Computed values

Q: What does r2SCAN+rVV10 shifted to the HSE06 gap give for C6H6Br2 [P3_221]?
A: The calculated offset of the absorption onset above the band gap is 0.07 eV, the absorption threshold for vertical transitions at α = 10 μm⁻¹ is 3.04 eV, the α_direct at λ = 589 nm is 0.00 per μm and the ideal solar cell efficiency η (thickness L = 0.5 μm, direct absorption) is 4.2 %.

Q: What does r2SCAN+rVV10 give for ZrSe3 (zirconium triselenide) [P2_1/m]?
A: The elastic stiffness C46 is 0.5 GPa.

Q: What does HSE06 hybrid DFT give for AcScO3 [Imma]?
A: The calculated band gap Eg is 5.72 eV.

Task: estimate the r2SCAN meta-GGA result for Ni6ZnIn [P4/mmm].
Answer: avg. Bader charge (Ni) -0.14 e, avg. Bader charge (Zn) 0.32 e and avg. Bader charge (In) 0.54 e

Task: estimate the r2SCAN+rVV10 result for C14H12ClCoN11 [P2_1].
Answer: first-order pressure coefficient of the electronic gap -16.8 meV/GPa, calculated bandgap volume deformation potential αV 0.23 eV, calculated direct-gap volume deformation potential aV 0.28 eV, d ln M/d ln V -0.02 and bulk modulus under hydrostatic loading 13.6 GPa

Q: What does r2SCAN+rVV10 give for C10H10MnN8O6 [P-1]?
A: The distance to the convex hull is 162 meV atom⁻¹, the cohesive energy is 5.01 eV atom⁻¹ and the density is 1.92 g/cm³.

Q: What does r2SCAN meta-GGA give for LiBiSeS [R3m]?
A: The me* (DOS) is 0.40 m_0, the NC (300 K) is 6.3e+18 cm^-3, the energy offset of the second conduction band from the first is 1.00 eV, the effective mass of holes is 0.96 m_0, the m*_DOS,h is 1.8 m_0 and the effective density of states in the valence band at 300 K is 6.1e+19 cm^-3.

Task: estimate the r2SCAN meta-GGA result for Ac2HgO4 [C2/m].
Answer: mean Bader basin volume V_Bader of Hg 27.5 Å^3, mean Bader basin volume V_Bader of Ac 22.2 Å^3 and mean Bader basin volume V_Bader of O 15.9 Å^3

Task: estimate the r2SCAN meta-GGA result for BiMgTeO6 [P-31c].
Answer: CIE L* 48, a* value -6, CIE 1976 b* coordinate -2 and metric chroma C*ab 6

Task: estimate the r2SCAN meta-GGA result for La4NiZn3 [P4/mmm].
Answer: ratio of absorption cross-section to particle volume for a small sphere suspended in water at wavelengths of 400 to 700 nm 19 μm²/μm³ and ratio of absorption cross-section to particle volume for a small sphere suspended in water at wavelengths of 700 to 1350 nm 5.7 μm²/μm³

Q: What does r2SCAN meta-GGA give for Sr2MnIr3Ge4 [P-4m2]?
A: The plasma energy is 3.68 eV, the rms band velocity at the Fermi level is 4.12 ×10⁵ m/s, the interconnect figure of merit ρλ is 16.2 ×10⁻¹⁶ Ω m², the minimum plasma energy ħω_p is 1.56 eV, the maximum plasma frequency is 4.38 eV and the ρ0λ along the best axis is 11.7 ×10⁻¹⁶ Ω m².

Q: What does r2SCAN+U give for delafossite silver chromium dioxide?
A: The avg. Bader charge (Ag) is 0.52 e, the avg. Bader charge (Cr) is 1.86 e and the avg. Bader charge (O) is -1.19 e.